Calculated properties

DFT-r2SCAN run on WRu3Ga2 (space group P4/mmm) finished: CIELAB lightness = 78, color coordinate a* = 1, CIELAB b* = -1, chroma C* = 2
r2SCAN+rVV10 run on Sn7Te10 (space group R-3m) finished: CIELAB lightness = 74, color coordinate a* = -3, CIELAB b* = -6, chroma C* = 6
DFT-r2SCAN run on tetragonal Sr-Mg-Sn compound Sr2MgSn8 (space group P4/mmm) finished: CIELAB lightness = 92, color coordinate a* = 0.00, CIELAB b* = 3, chroma C* = 3
DFT-r2SCAN run on hexagonal Y-Sc-Pt-Al compound YScPt4Al2 (space group P-6m2) finished: CIELAB lightness = 74, color coordinate a* = 6, CIELAB b* = 4, chroma C* = 7
DFT-r2SCAN run on orthorhombic Cr-Fe compound CrFe4 (space group Fmmm) finished: CIELAB lightness = 80, color coordinate a* = 0.00, CIELAB b* = 2, chroma C* = 2
DFT-r2SCAN run on orthorhombic Tb-Ni-Ga compound TbNiGa2 (space group Cmcm) finished: CIELAB lightness = 77, color coordinate a* = 4, CIELAB b* = 6, chroma C* = 8
DFT-r2SCAN run on Mn2AlSi (space group Pmmm) finished: CIELAB lightness = 77, color coordinate a* = 0.00, CIELAB b* = 1, chroma C* = 1
DFT-r2SCAN run on tetragonal Sr-Ca-La-Co compound SrCa2LaCo (space group P4/mmm) finished: CIELAB lightness = 78, color coordinate a* = -1, CIELAB b* = 3, chroma C* = 3
DFT-r2SCAN run on hexagonal niobium gallium boride (Nb2GaB) (space group P63/mmc) finished: CIELAB lightness = 74, color coordinate a* = 1, CIELAB b* = -2, chroma C* = 2
DFT-r2SCAN run on Sc3Ni3Ga (space group Cmcm) finished: CIELAB lightness = 76, color coordinate a* = 1, CIELAB b* = 0.00, chroma C* = 1
DFT-r2SCAN run on cubic Ba2MgSbO6 (space group Fm-3m) finished: CIELAB lightness = 25, color coordinate a* = -5, CIELAB b* = -11, chroma C* = 12
DFT-r2SCAN run on tetragonal Y-Ni-Sn compound YNiSn3 (space group I4mm) finished: CIELAB lightness = 83, color coordinate a* = 2, CIELAB b* = 4, chroma C* = 4
DFT-r2SCAN run on cubic Zr-Ag-In compound Zr6AgIn (space group Pm-3) finished: CIELAB lightness = 84, color coordinate a* = 4, CIELAB b* = 3, chroma C* = 5
DFT-r2SCAN run on tetragonal Y-Zn-Al compound Y2ZnAl2 (space group P4/mbm) finished: CIELAB lightness = 78, color coordinate a* = -2, CIELAB b* = 1, chroma C* = 2
DFT-r2SCAN run on orthorhombic Y-Ag-Au compound YAgAu2 (space group Pmmn) finished: CIELAB lightness = 84, color coordinate a* = 0.00, CIELAB b* = 10, chroma C* = 10
DFT-r2SCAN run on trigonal Li-Ac-Pt-Sn compound LiAcPt2Sn2 (space group P-3m1) finished: CIELAB lightness = 74, color coordinate a* = 11, CIELAB b* = 11, chroma C* = 15
DFT-r2SCAN run on orthorhombic erbium nickel boride (Er2Ni3B6) (space group Cmmm) finished: CIELAB lightness = 78, color coordinate a* = 4, CIELAB b* = 5, chroma C* = 6
DFT-r2SCAN run on SrY2InO (space group P4/mmm) finished: CIELAB lightness = 79, color coordinate a* = -2, CIELAB b* = 9, chroma C* = 9
DFT-r2SCAN run on hexagonal Y-Ni-Al compound YNiAl (space group P-62m) finished: CIELAB lightness = 79, color coordinate a* = -3, CIELAB b* = 1, chroma C* = 3
DFT-r2SCAN run on tetragonal vanadium chromium germanide (VCr2Ge) (space group P42/mmc) finished: CIELAB lightness = 80, color coordinate a* = 0.00, CIELAB b* = 0.00, chroma C* = 0.00
DFT-r2SCAN run on tetragonal Y-Pt-Ga-Al compound Y2Pt4GaAl3 (space group P-4m2) finished: CIELAB lightness = 80, color coordinate a* = 0.00, CIELAB b* = 13, chroma C* = 13
DFT-r2SCAN run on CaAu2Ga3 (space group C2/m) finished: CIELAB lightness = 84, color coordinate a* = 0.00, CIELAB b* = 1, chroma C* = 1
DFT-r2SCAN run on BaPdIn (space group C2/m) finished: CIELAB lightness = 79, color coordinate a* = 0.00, CIELAB b* = 10, chroma C* = 10
DFT-r2SCAN run on ScZr9Al2 (space group P4/mmm) finished: CIELAB lightness = 81, color coordinate a* = 1, CIELAB b* = 4, chroma C* = 4